DFT results

Calculations on cubic Co2NiSi (space group Fm-3m) with r2SCAN yield a normalized volume derivative of the magnetic moment, (V/M)(dM/dV) of 1.27 and a bulk modulus of 219 GPa.
With r2SCAN, we obtain for monoclinic Ta2TeSe2 (space group P21/m) a shear modulus μ of 43.7 GPa, an E-modulus of 109 GPa, a transverse contraction ratio of 0.25, a ρ of 9.79 g/cm^3, a bulk modulus of 71.6 GPa and a universal elastic anisotropy (AU) of 0.33.